First-principles data

RhCuAl4 (C2/m) by rVV10 -> average DOS within approximately ±0.2 eV of the Fermi level 0.307 states/eV per atom
trigonal V₂Ru (P-3m1, trigonal) by HSE06 hybrid DFT -> formation energy from the elements -0.47 eV atom⁻¹
LiCrS2 (C2/m) by HSEsol -> computed band-gap energy 2.04 eV
rhombohedral Ag₃HgSe₂ (R32, rhombohedral) by SevenNet-l3i5 (machine-learned potential) (remark: doubtful: it relaxed to a cell whose proportions differ from the given one's by over 8%) -> stiffness matrix element C44 1.32 GPa, Hill-averaged Poisson ratio 0.455